First-principles data

Compound & Space group & Method & Maximum dynamically screened moment of a d shell in the paramagnetic state [μ_B] & Maximum short-time (τ = 0) d-shell moment [μ_B] & Quasiparticle mass enhancement \\
\hline
FeZn6 & Fm-3m, #225 & PBEsol+DMFT & 0.468 & 1.726 & 1.392 \\
Hf3VS2Se6 & P3m1, #156 & PBEsol+DMFT & 1.194 & 2.033 & 2.098 \\